r2SCAN+rVV10 gives the (110) surface of Ta3Ir4Al2Sb3 (Fmm2) (remark: perhaps lowered by a distortion) a surface energy γ of 2.35 J m⁻².
r2SCAN+rVV10 gives the (0001) surface of KY3Te4 (R-3m) a surface energy γ of 0.51 J m⁻².
r2SCAN+rVV10 predicts that Cd4Se3S(110) surface (Pmn2_1) has a surface energy γ of 0.45 J m⁻².
r2SCAN predicts that the (20-21) surface of Hf10Ge7 (P-31m) has a surface energy γ of 1.93 J m⁻².
r2SCAN gives CsCl-type OsZr(211) surface a surface energy γ of 2.72 J m⁻².
PBEsol gives NbTi2N4(010) surface (Cmmm) a surface energy γ of 0.96 J m⁻².
r2SCAN gives Al2AgF7(-111) surface (P-1) (remark: perhaps lowered by a distortion) a surface energy γ of 0.60 J m⁻².
r2SCAN predicts that tetragonal InTe(110) surface (I4/mcm) has a surface energy γ of 0.14 J m⁻².